Computed values

* BiZr2Sc2As (I4mm, tetragonal): r2SCAN 400–700 nm absorption cross section per volume of a sphere in water in the small-particle limit 17 μm²/μm³, 700–1350 nm absorption cross section per volume of a sphere in water in the small-particle limit 6.6 μm²/μm³